Simulation summary

## wet-chemical oxidation of SiGe by aqueous peracetic acid as modeled at the Ge-H bond of the GeH(SiH₃)F-H cluster, 3 additional explicit water molecules, 1 M etchant, stepwise oxidation
LC-ωPBE-D3(BJ)/SMD//B3LYP-D4 results
remark: this method missed its lab check; the change with temperature is unreliable; B3LYP-D4 and ωB97M-V disagree, so the saddle may be misplaced; ωB97M-V's barriers for Ge and SiGe are far above those from measured etch rates
base-10 logarithm of the per-bond Eyring rate in s⁻¹ at 80 °C and an etchant concentration of 1 mol L⁻¹: -11.1

## cyclo[CH(CH₂CH₃)CH₂CH₂CH₂CH₂]* → cyclo[C(CH₂CH₃)CH₂CH₂CH₂CH₂]* + H* on Rh(211)
r²SCAN+rVV10//rev-vdW-DF2 results
remark: not checked against measurements; the slab's lower magnetic state isn't used
ΔE of reaction with adsorbates at infinite separation: -0.39 eV